When monoclinic Hf₄SSe₃Te₄ (space group Pm) is calculated with HSE06+D3(BJ), the calculated widest gap near the Fermi level is 0.208 eV and the calculated gap between filled and empty levels is 0.208 eV.

When In6AlSb7 (space group R3) is calculated with GW (G0W0@r2SCAN), the calculated widest gap near the Fermi level is 0.519 eV and the calculated gap between filled and empty levels is 0.519 eV.

When Sb on the Y site in scheelite-type yttrium vanadate (space group I4₁/a) (substituted fraction x = 1/4) is calculated with r²SCAN, the calculated widest gap near the Fermi level is 2.188 eV and the calculated gap between filled and empty levels is 2.188 eV. As measured, undoped YVO4 (I41/amd) has a band gap of 3.7 eV (host lattice of activated phosphor).

When a two-dimensional crystal of Ti₂ZrSe₆ is calculated with HSE06, the calculated widest gap near the Fermi level is 0.525 eV and the calculated gap between filled and empty levels is 0.525 eV.

We ran HSE06 on Ca on the Mg site in cubic GaOsNbMg (space group F4̄3m) (substituted fraction x = 1/8) and found that its calculated widest gap near the Fermi level is 0.911 eV and its calculated gap between filled and empty levels is 0.911 eV.

When orthorhombic TiCa₂O₄ (space group Fddd) is calculated with HSE06, the calculated widest gap near the Fermi level is 5.276 eV and the calculated gap between filled and empty levels is 5.276 eV.

When P on the S site (site 1 of 5) in rhombohedral SnPb₂Mg₂S₅ (space group R3m) (substituted fraction x = 1/15) is calculated with HSE06, the calculated widest gap near the Fermi level is 0.593 eV and the calculated gap between filled and empty levels is 0.000 eV.

We ran DSH on a neutral Cs vacancy (18-fold site) in rhombohedral Li₃Cs₃As₂ (space group R3̄m) (supercell size: 32 atoms) (remark: doubtful: the run may have ended in a false, metastable or unconverged electronic or spin state) and found that its calculated widest gap near the Fermi level is 1.666 eV, its calculated gap between filled and empty levels is 1.666 eV and its largest spin moment on one atom is 0.165 μB.